{"formula": "B4AsP3", "sg": "P63mc", "xc": "LDA", "remark": "doubtful: it includes the strain energy of another functional's geometry", "ΔH_mix relative to BP (P63mc) and BAs (P63mc) [meV atom⁻¹]": 7.281}